First-principles data

detailed balance with unit sticking on RPBE//rev-vdW-DF2 gives CO2 adsorbed on the Mo (110) facet (remark: the same calculation in rev-vdW-DF2 missed its lab check on binding energies) a log10 of the desorption rate constant in s⁻¹ (200 °C) of 10.5, a log10 of the desorption rate constant in s⁻¹ (300 °C) of 11.6 and a log10 of the desorption rate constant in s⁻¹ (400 °C) of 12.3.